First-principles data

Formula  Space group  Method  Density of states within about 0.2 eV of the Fermi level [states/eV per atom]  Mean Fermi velocity [10⁵ m/s]
tetragonal Hf$_2$NbAg intermetallic  No. 123  OFR2  1.000  3.626